First-principles data

According to r²SCAN, Si occupying a Ru site at the coincidence-site-lattice Σ7 (321)[$\bar{1}$11] symmetric tilt boundary in CsCl-type RuAl (solute at the Ru site with the most free volume, 1 atom per 1.00 nm²) (remark: not checked against measurements) has a solute binding energy relative to a substitutional site in bulk RuAl, negative if bound of -0.02 eV.